Simulation summary

Compound	System	Method	Remark	Result
solid Ga(C10H18NO2)2Cl (C10H18NO2 has SMILES CCOCCCN=C(C)C=C(C)[O-])	molecular crystal, space group P21/c, Z = 4 in the primitive cell	rev-vdW-DF2	-	shortest intermolecular Ga···C distance 3.80 angstrom
tungsten disilicide	surface step with line direction [3-31] on the (110) plane, C11b structure, unreconstructed, one layer high, from the vicinal (4 3 -3) surface with terraces 7.9 Å wide, mean over the Si atoms with 6 neighbours within 3.13 Å	DFT-PBEsol	-	outward displacement from the bulk position normal to the vicinal surface -0.05 angstrom; mean bond strain with respect to the bulk crystal -0.7 %
Rh(211)-mediated conversion of Rh(cyclo[C(CHCH3)CHCHCHCH])(1,3-CHD)* to Rh(1,3-CHD)* and cyclo[C(CHCH3)CHCHCHCH]*	chd: 1,3-cyclohexadiene	rev-vdW-DF2	-	Rh-C bond length in the transition state (breaking bond) 2.44 angstrom; imaginary frequency of the transition state (magnitude, rigid slab) 80 cm^-1; Q_ads^TS (Bader, net) -0.31 e; ZPE correction to Ea,fwd -0.05 eV
SiH3⁺ + NSi2H6 + 2e⁻ channel in electron ionization of gas-phase SiH3(NSi2H6)	-	PBE0-D3(BJ)//ωB97X-D3(BJ)	not checked against measurements	thermodynamic threshold energy at 0 K 12.67 eV